Simulation summary

monoclinic Mo3S7TaTe [Pm] was studied in optPBE-vdW, where its formation energy per atom equals -0.95 eV atom⁻¹.
Within DFT (LDA), tetragonal Ge3Ru4V [I4/mmm] is found to have a DOS near E_F (about ±0.2 eV) of 0.511 states/eV per atom, a spin polarization near E_F of 68.75 %, a largest atomic spin magnetic moment of 0.688 Bohr magnetons, a spin-orbit-induced magnetic anisotropy energy (positive for an easy axis) of -0.001 meV atom⁻¹, a uniaxial magnetocrystalline anisotropy constant K_u (positive for easy axis) of -0.010 MJ/m³ and an orbital moment of the most magnetic element of 0.000 Bohr magnetons.
rhombohedral F3K3O3Te [R3] (under biaxial strain of +1.5% in the (0001) plane) was studied in DFT-HSE06, where its computed VBM–CBM gap equals 4.69 eV.
monoclinic Be2BiGe2P3 [C2] was studied in DFT-HSE06, where its electron effective mass equals 0.30 m0.
monoclinic O2SSeTe2 [Pm] (under biaxial strain of -2% in the (001) plane) was studied in rev-vdW-DF2 (remark: doubtful: it relaxed to a cell whose proportions differ from the given one's by over 8%), where its electron effective mass equals 0.39 m0.
Within PBEsol+SOC, LuAlSi2 [P-3m1] is found to have a DOS near E_F (about ±0.2 eV) of 0.270 states/eV per atom.
Within DFT-HSE06, monoclinic CoFe2Mn3 [P2/m] (-1.5% biaxial strain parallel to (010), zero out-of-plane strain) is found to have a DOS near E_F (about ±0.4 eV) of 0.318 states/eV per atom and a largest atomic spin magnetic moment of 3.420 Bohr magnetons.
When GeMgO3 (phase not stated) is measured, the formation enthalpy is -1208.3 kJ/mol (298 K). Within DFT-r2SCAN, rhombohedral GeMgO3 [R32] is found to have a formation energy per atom of -2.28 eV atom⁻¹.
Within DFT-HSE06, rhombohedral CsHgN3O6 [R3] (under biaxial strain of -1.5% in the (0001) plane) (remark: doubtful: two programs disagree under PBEsol) is found to have a computed VBM–CBM gap of 2.59 eV.
Within DFT-HSE06, tetragonal Mg2Sc2Ti [I4/mmm] is found to have a computed VBM–CBM gap of 0.00 eV.
Within DFT-PBEsol, tetragonal CuGaSiTe4 [I-4] (lattice parameters set to CuInSiTe4 values) is found to have a Debye temperature Θ_D from the average sound velocity of 196.6 K.
monoclinic Ge4Lu3Sc [Cm] (under biaxial strain of +1% in the (010) plane) was studied in DFT-r2SCAN, where its DOS near E_F (about ±0.2 eV) equals 0.411 states/eV per atom, its E(ε) − E(0) equals 2.501 meV atom⁻¹ and its mean in-plane stress (negative in compression) equals 1.942 GPa.